At the SCAN+rVV10 level, TaNb2(010) surface (Cmmm) (d_slab = 6.9 Å) shows a vacuum work function of 4.82 eV.
According to r²SCAN, Heusler TaCo2Al has an average volume per atom of 13.0 Å^3/atom.
According to r²SCAN, Pd2PtGe2(100) surface (Cmc21) (d_slab = 7.6 Å) has a surface energy γ of 1.21 J m⁻².
According to OFR2, HfZr4Ag (P4/mmm) (remark: doubtful: it includes the strain energy of another functional's geometry) has a ΔHf of -0.02 eV atom⁻¹.
According to r²SCAN, Y3ZnN(100) surface (Cmcm) (d_slab = 3.5 Å) has a surface energy γ of 1.04 J m⁻².
According to HISS, D022 MoNi3 (I4/mmm) has a density of electronic states g(E) within roughly 0.2 eV on either side of the Fermi level of 0.496 states/eV per atom and an average vF of 4.872 10⁵ m/s.
According to HSE, a neutral Mo-on-Ti antisite (site 2 of 2) in Ti2MoAl5 (P4/mmm) (32-atom cell, from the pure elements) (remark: doubtful: it includes the strain energy of another functional's geometry) has a defect formation energy of 0.44 eV.
At the r²SCAN level, Ta5Mo4(110) surface (I4/mmm) (d_slab = 13.6 Å) shows an average distance from each atom to its closest neighbor of 2.732 Å, a film thickness measured between the outermost atomic centers of 11.30 Å and a shortest interatomic distance d_min of 2.713 Å.
According to r²SCAN, SrCo2Ga2(100) surface (P4/nmm) (d_slab = 6.2 Å) (remark: doubtful) has a vacuum work function of 3.53 eV.
At the MS-PBEl level, a Na substitutional on Ga in B2 CoGa (on 1 of 16 sublattice sites) shows a density of electronic states g(E) within roughly 0.4 eV on either side of the Fermi level of 0.424 states/eV per atom.
According to PET-OMAD-S (machine-learned potential), LiMgPtSb (F-43m) has an average volume per atom of 16.8 Å^3/atom.
According to HSE, a Ge substitutional on As in In4AlP3As2 (Cm) (on 1 of 6 sublattice sites) has a calculated largest energy gap near the Fermi level of 0.988 eV and a calculated E_LUMO − E_HOMO of 0.000 eV.
According to PET-OMat-S (machine-learned potential), the (100) surface of SnAs (I4mm) (9.9 Å film) has a surface energy γ of 0.43 J m⁻².
According to HISS, TaCo3(100) surface (I4/mmm) (d_slab = 7.2 Å) (remark: doubtful: it includes the strain energy of another functional's geometry) has a surface energy γ of 1.64 J m⁻².
At the HSE level, TiTaW (P3m1) shows a calculated band gap Eg of 0.00 eV.
According to r²SCAN, CaCo4In6(100) surface (I-42m) (d_slab = 9.9 Å) has a density of electronic states g(E) within roughly 0.2 eV on either side of the Fermi level of 0.493 states/eV per atom, a spin polarization around the Fermi energy of 4.33 % and a largest atomic spin magnetic moment of 1.929 μ_B.
According to MS-PBEl, Ba2CuO3(100) surface (Immm) (d_slab = 5.6 Å) (remark: doubtful: it includes the strain energy of another functional's geometry) has a surface energy γ of 1.20 J m⁻².
At the PET-OMat-S (machine-learned potential) level, Sc8Si4Te3Se (R-3m) shows a G_VRH of 38.51 GPa, a Hill-averaged Young's modulus of 97.28 GPa, a second-order elastic constant C11 of 113.3 GPa, a second-order elastic constant C12 of 38.38 GPa, a second-order elastic constant C13 of 50.49 GPa and a second-order elastic constant C33 of 110.8 GPa.
At the HSE12 level, a Ga substitutional on B in Sr2Pt6BSb (R-3m) (on 1 of 4 sublattice sites) shows a density of electronic states g(E) within roughly 0.4 eV on either side of the Fermi level of 0.323 states/eV per atom.
According to PET-MAD-S 1.6 (machine-learned potential), Sc4BiTe3 (Cmmm) has an average volume per atom of 25.9 Å^3/atom.
According to r²SCAN, a neutral vacant Al site in Y3FeAl3Sn2 (P-62m) (27-atom simulation cell, with respect to the elemental phases) has a defect formation energy of 2.42 eV.
At the r2SCAN+SOC level, CsAc2F7(100) surface (Cmmm) (d_slab = 3.9 Å) (remark: doubtful: it includes the strain energy of another functional's geometry) shows a surface energy γ of 0.45 J m⁻².
At the DFT-LDA level, the (100) surface of Nb6Mo (C2/m) (15.3 Å film) (remark: doubtful: it includes the strain energy of another functional's geometry) shows a surface energy γ of 2.78 J m⁻².
According to HISS+SOC, Ta2RuPt(100) surface (I4/mmm) (d_slab = 8.1 Å) has a density of electronic states g(E) within roughly 0.2 eV on either side of the Fermi level of 0.692 states/eV per atom.
At the TM level, LiSeAsS (Cm) shows a calculated largest energy gap near the Fermi level of 0.683 eV and a calculated E_LUMO − E_HOMO of 0.683 eV.
According to DFT-LDA, InSbSe3 (Cmc21) (remark: doubtful: it includes the strain energy of another functional's geometry) has a ΔHf of -0.35 eV atom⁻¹.
According to GGA-PBEsol, IrPd2Sn4 (R-3m) has a bulk modulus of 117 GPa.
According to r²SCAN, Zr3Se2(100) surface (I4/mmm) (d_slab = 5.5 Å) has a surface energy γ of 1.58 J m⁻².
According to r²SCAN, the (001) surface of Na2Li2HfO4 (C2/m) (6.1 Å film) has a surface energy γ of 0.52 J m⁻².
According to DFT-LDA, Mg4Au5Al(110) surface (P4/mmm) (d_slab = 9.2 Å) has a vacuum work function of 4.20 eV.
According to GGA-PBEsol, Pt5Cu3 (R-3m) has a density of electronic states g(E) within roughly 0.4 eV on either side of the Fermi level of 0.765 states/eV per atom.
According to PBEsol+DMFT, SrNi4O8 (R-3m) has a maximum dynamically screened moment of a d shell in the paramagnetic state of 1.682 μ_B and a largest instantaneous d-electron local moment of 1.775 μ_B.